Calculated properties

Q: What does transition-state theory on r2SCAN+rVV10 give for the reaction Ge-Se + H2 → Ge-H + H-Se of one molecule with one Ge-Se bond in vitreous GeSe2 (at one 2.38 Å bond picked as typical, with the attacked Ge bonded to 4 Se, and the leaving Se to 2 Ge at an angle of 80° to the bond) (remark: not checked against measurements; a learned potential made the glass; other bonds change too; no tunnelling or back reaction)?
A: The log10 of the prefactor in s⁻¹ (including the zero-point term, 25 °C) is 9.2, the log10 of the prefactor in s⁻¹ (including the zero-point term, 400 °C) is 9.1 and the log10 of the prefactor in s⁻¹ (including the zero-point term, 900 °C) is 9.0.